Simulation summary

r2SCAN gives LiNbO3-type ZnSnO3(11-23) (No. 161) (remark: may be polar) a surface energy of 1.73 J/m². r2SCAN predicts that orthorhombic Ta19Ir18Cu3(001) (No. 25) has a surface energy of 1.37 J/m². r2SCAN+U predicts that monoclinic LiCr2Re2F15(100) (No. 15) has a surface energy of 0.55 J/m². r2SCAN predicts that hexagonal FeCoSi(20-21) (No. 189) has a surface energy of 2.15 J/m².